DFT results

When diamond (C) is calculated with MACE-MPA-0 (machine-learned potential) (remark: doubtful: it includes the strain energy of another functional's geometry), the total energy with respect to the R$\bar{3}$m structure (form 1) is 123.5 meV/atom.